Simulation summary

Q: What does optB88-vdW give for Ti2TaB6 in P6/mmm?
A: The calculated band gap Eg is 0.00 eV.

Task: estimate the DFT (PBEsol) result for CoPtAl2 in Pmc21.
Answer: formation energy from the elements -0.62 eV per atom

Task: estimate the DFT (r2SCAN) result for Ba4CoCuAg2N2 in I4/mmm.
Answer: N(E) within ~0.2 eV of EF 0.485 states/eV per atom

Q: What does DFT (PBEsol) give for CaPdGe in P63/mmc?
A: The softest optical mode frequency at q = 0 (negative if unstable) is 47.60 cm⁻¹.

Task: estimate the DFT (PBEsol) result for NbTaV in Imma.
Answer: softest optical mode frequency at q = 0 (negative if unstable) 93.86 cm⁻¹

Q: What does DFT (PBEsol) give for ordered Ge0.5Sn2.5C in R3m?
A: The calculated band gap Eg is 0.00 eV.

Task: estimate the r2SCAN+SOC result for D022 TaNi3 in I4/mmm (-3.6% biaxial strain in the (001) plane).
Answer: N(E) within ~0.2 eV of EF 0.373 states/eV per atom, mean magnitude of the group velocity on the Fermi surface 4.511 10⁵ m/s, energy difference ΔE with respect to the unstrained lattice 40.60 meV/atom and mean in-plane stress σ∥ (positive = tensile) -15.85 GPa

Task: estimate the SOGGA result for HfCu3S4 in P-43m.
Answer: mean atomic volume 20.0 A^3/atom

Q: What does DFT (r2SCAN) give for TaWCr2 in Fm-3m (remark: without LO-TO splitting)?
A: The highest optical phonon frequency at Γ is 294 cm⁻¹.

Task: estimate the r2SCAN+rVV10 result for K2MoBr6 in R-3 (remark: without LO-TO splitting).
Answer: highest optical phonon frequency at Γ 239 cm⁻¹

In the lab, unstrained Ti3Sn (P63/mmc) shows a density of 6 g/cm³.
Task: estimate the DFT (r2SCAN) result for Ti3Sn in Pm-3m (+0.5% uniaxial strain along [111]).
Answer: unit-cell parameter a 4.159 Å, ρ 6.056 g/cm3, mean NN distance 2.935 Å, shortest center-to-vertex distance in the Ti coordination polyhedron 2.935 Å, longest Ti–X distance (X = first-shell neighbor) 2.946 Å and mean strain normal to the load axis -0.087 %

Q: What does DFT (PBEsol) give for ordered AgGa0.5In0.5S2 in I-4?
A: The formation energy from the elements is -0.48 eV per atom.